Computed values

According to DFT-HSE06, AlSbO4 [R32] has a calculated VBM–CBM gap of 3.7 eV.

At the DFT-r2SCAN level, Mn2TiO6 [Pc] shows a shear modulus of 127 GPa and an E-modulus of 323 GPa.